{"compound": "CrSe3Y", "space_group": "Pnma", "method": "r2SCAN meta-GGA", "electron density of states mass [m_e]": 1.7, "effective density of conduction states at 300 K [per cm³]": 5.3e+19, "distance to the next conduction band of its spin [eV]": 0.22, "hole mass [m_e]": 0.50, "hole density of states mass [m_e]": 0.63, "effective density of valence states at 300 K [per cm³]": 1.3e+19}
{"compound": "HfTiS4", "space_group": "P2/m", "method": "r2SCAN+rVV10", "energy above hull [meV/atom]": 18, "cohesive energy [eV/atom]": 5.63, "density [g/cm³]": 4.71, "formation energy with spin-orbit coupling [eV/atom]": -1.642}
{"compound": "C10H10ClNO3", "space_group": "P21", "method": "r2SCAN+rVV10", "energy above hull [meV/atom]": 261, "cohesive energy [eV/atom]": 4.90, "density [g/cm³]": 1.62}
{"compound": "HfO6Sr4", "space_group": "R-3c", "method": "HSE06 hybrid DFT", "calculated band gap [eV]": 5.37}